When hexagonal SiGe (P63/mmc) is calculated with PBEsol, the formation energy from the elements is 0.3 eV/atom.
When triclinic Rb4FeGe2O7 (P-1) is calculated with PBE+U, the formation energy from the elements is -2.0 eV/atom.
We ran PBE on tetragonal YPd2B2C (I4/mmm) and found that its formation energy from the elements is -0.5 eV/atom.
We ran r2SCAN on monoclinic In6Te7 (P21/m) (remark: doubtful: it includes the strain energy of another functional's geometry) and found that its formation energy from the elements is -0.4 eV/atom.
When BN (P-6m2) is calculated with rev-vdW-DF2, the formation energy from the elements is 1.2 eV/atom. Experiment gives BN (h-BN (graphite-like hexagonal)) a formation enthalpy of -250.6 kJ/mol (298 K, fluorine combustion calorimetry).
We ran PBEsol on a sheet of TaMoSe2S2 and found that its formation energy from the elements is -0.9 eV/atom.
We ran MACE-MPA-0 (machine-learned potential) on Ba3SrTa2O9 (P63/mmc) and found that its formation energy from the elements is -3.1 eV/atom.
We ran r2SCAN on orthorhombic NbWO4 (Cmmm) and found that its formation energy from the elements is -2.4 eV/atom.
When tetragonal In5PAs4 (I-4m2) is calculated with AM05 (remark: doubtful: it includes the strain energy of another functional's geometry), the formation energy from the elements is -0.2 eV/atom.
When Al4C2Si (R3m) is calculated with r2SCAN, the formation energy from the elements is 0.2 eV/atom.
We ran LDA on Ca3SnCl8 (P3m1) and found that its formation energy from the elements is -2.3 eV/atom.
We ran PBE on orthorhombic FePt2Ni (Pmmm) (remark: doubtful: it includes the strain energy of another functional's geometry) and found that its formation energy from the elements is -0.2 eV/atom.
When B2 NiSi (Pm-3m) is calculated with PW91, the formation energy from the elements is -0.2 eV/atom. Measurements on NiSi (Pnma) find a formation enthalpy of -89.6 kJ/mol (298 K).
We ran MACE-MPA-0 (machine-learned potential) on trigonal Ga5Al5C6N2 (P3m1) and found that its formation energy from the elements is 0.0 eV/atom.
We ran PBEsol on monoclinic CoAg2Cu (P2/m) and found that its formation energy from the elements is 0.3 eV/atom.
We ran RPBE on monoclinic La2NiAlO6 (C2/m) (remark: doubtful: it includes the strain energy of another functional's geometry) and found that its formation energy from the elements is -2.6 eV/atom.